transition-state theory on optB88-vdW//r2SCAN+rVV10 (no better than guessing on published processes) predicts that the initial uptake of tetrakis(tert-butoxo)hafnium after the inhibitor acetylacetone (enol) (100 Pa; a layer with a one-molecule gap in each cell wherever it stays) on bare W(110) versus amorphous Si3N4 with 4.3 NH2 and 4.3 NH per nm² (precursor at 10 Pa) (remark: r2SCAN+rVV10 missed its lab check on sticking probabilities; first steps on ideal surfaces, not a film's selectivity; one patch of a glass that a learned potential made; the slab has a lower form; this approach missed its lab check on selectivity; uptake on W(110) is rough) has a log10 of the relative uptake rate on W(110) versus Si3N4 at 250 °C of 28.0 and a log10 of the relative uptake rate on W(110) versus Si3N4 at 350 °C of 23.4.